lone Ge ad-atom directly on TiC(100), with no layer in between | r2SCAN+rVV10 | distance to the nearest C atom (at the easiest hop's saddle): 2.00 Å | height above the clean surface's outermost atom (at the easiest hop's saddle): 1.87 Å | Bader charge (at the easiest hop's saddle): 0.26 e | magnitude of its Hirshfeld spin moment (at the easiest hop's saddle): 0.28 μB